| Crystal | Symmetry | System | Theory | Near-Fermi-level density of states (DOS, window half-width ≈ 0.4 eV) [states/eV per atom] |
|---|---|---|---|---|
| Ti4SnSiN2 | No. 187 | - | r2SCAN+SOC | 0.548 |
| IrGaAl4 | Fddd | Fe substituting for Ir, 1 in 4 | optB86b-vdW | 0.397 |
| Hf4Nb2Al3C3 | C2/c | - | optB88-vdW | 0.358 |
| TiNb14Al | No. 123 | neutral titanium antisite on the niobium site (site 2 of 5), 32-atom simulation cell | r2SCAN+SOC | 1.190 |